Computed values

rhombohedral ordered AlAs0.375P0.125Sb0.5 in R-3m, no. 166 was studied in r²SCAN, where its density equals 4.862 g/cm3, its ⟨dNN⟩ equals 2.664 angstrom, its lattice parameter along the a axis equals 7.559 angstrom, its length of lattice vector c equals 19.85 angstrom, its mean separation ⟨d⟩ between arsenic and its 6 closest neighbors equals 2.624 angstrom and its mean separation ⟨d⟩ between phosphorus and its 6 closest neighbors equals 2.573 angstrom.

tetragonal CoGaNi2 in P4/mmm, no. 123 was studied in PBEsol, where its density equals 9.280 g/cm3, its ⟨dNN⟩ equals 2.484 angstrom, its mean separation ⟨d⟩ between cobalt and its 12 closest neighbors equals 2.497 angstrom and its mean separation ⟨d⟩ between nickel and its 12 closest neighbors equals 2.497 angstrom.

Within r²SCAN, orthorhombic Cd2Hg4Se3Te9Zn6 in Fmm2, no. 42 is found to have a density of 6.419 g/cm3, a ⟨dNN⟩ of 2.646 angstrom, a lattice parameter along the a axis of 8.790 angstrom, a length of lattice vector b of 8.797 angstrom, a length of lattice vector c of 37.53 angstrom and a mean separation ⟨d⟩ between selenium and its 4 closest neighbors of 2.558 angstrom.

Within PBEsol, Mg2CrFeAl2O8 in Imm2 (remark: not the ground state) is found to have a density of 4.068 g/cm3, a ⟨dNN⟩ of 1.906 angstrom, a lattice parameter along the a axis of 5.746 angstrom, a length of lattice vector b of 5.821 angstrom, a length of lattice vector c of 8.260 angstrom and a mean separation ⟨d⟩ between iron and its 4 closest neighbors of 1.911 angstrom.

Within PBEsol, tetragonal ordered Hf0.5Zr0.5TiMnRu in P-4m2, no. 115 is found to have a density of 9.542 g/cm3, a ⟨dNN⟩ of 2.673 angstrom, a mean separation ⟨d⟩ between zirconium and its 8 closest neighbors of 2.678 angstrom and a mean separation ⟨d⟩ between hafnium and its 8 closest neighbors of 2.672 angstrom.

Within r²SCAN, MgInGa4O8 in F-43m is found to have a density of 5.777 g/cm3, a ⟨dNN⟩ of 2.029 angstrom, a lattice parameter along the a axis of 8.562 angstrom, a mean separation ⟨d⟩ between gallium and its 4 closest neighbors of 2.022 angstrom and a mean separation ⟨d⟩ between indium and its 4 closest neighbors of 2.106 angstrom.

Within HSE06, tetragonal Ag2CuLiSe4Zr in P-42m, no. 111 is found to have a density of 5.106 g/cm3, a ⟨dNN⟩ of 2.556 angstrom, a lattice parameter along the a axis of 6.186 angstrom, a length of lattice vector c of 5.893 angstrom, a mean separation ⟨d⟩ between silver and its 4 closest neighbors of 2.679 angstrom and a mean separation ⟨d⟩ between copper and its 4 closest neighbors of 2.472 angstrom.

monoclinic ordered ZrPtSn0.25Ge0.25Si0.5 in Pm, no. 6 was studied in HSE06, where its density equals 9.826 g/cm3, its ⟨dNN⟩ equals 2.628 angstrom, its lattice parameter along the a axis equals 7.562 angstrom, its length of lattice vector b equals 4.364 angstrom, its length of lattice vector c equals 7.566 angstrom and its lattice parameter β (conventional cell) equals 109.5 degrees.

orthorhombic CuNi3V4 in Fmm2, no. 42 was studied in r²SCAN, where its density equals 7.795 g/cm3, its ⟨dNN⟩ equals 2.470 angstrom, its lattice parameter along the a axis equals 4.949 angstrom, its length of lattice vector b equals 8.351 angstrom, its length of lattice vector c equals 9.141 angstrom and its mean separation ⟨d⟩ between nickel and its 12 closest neighbors equals 2.551 angstrom.

V6Ga2CN in C2/m was studied in r²SCAN, where its density equals 6.578 g/cm3, its ⟨dNN⟩ equals 2.111 angstrom, its lattice parameter along the a axis equals 10.17 angstrom, its length of lattice vector b equals 2.965 angstrom, its length of lattice vector c equals 7.890 angstrom and its lattice parameter β (conventional cell) equals 90.42 degrees.

Within r²SCAN, monoclinic As6Mg4NbSb in Cm, no. 8 is found to have a density of 3.903 g/cm3, a ⟨dNN⟩ of 2.537 angstrom, a lattice parameter along the a axis of 7.394 angstrom, a length of lattice vector b of 12.60 angstrom, a length of lattice vector c of 6.952 angstrom and a lattice parameter β (conventional cell) of 90.89 degrees.

monoclinic C4SiTa2Zr4 in C2/m, no. 12 was studied in r²SCAN, where its density equals 8.286 g/cm3, its ⟨dNN⟩ equals 2.279 angstrom, its lattice parameter along the a axis equals 5.862 angstrom, its length of lattice vector b equals 10.09 angstrom, its length of lattice vector c equals 5.858 angstrom and its lattice parameter β (conventional cell) equals 111.7 degrees.